{"formula": "tetragonal CaNiN", "sg": "#131", "case": "B incorporated on the N sublattice (B(N)), 1 out of 8", "xc": "hybrid DFT (HSE06)", "density of states within about 0.4 eV of the Fermi energy [states/eV per atom]": 0.292}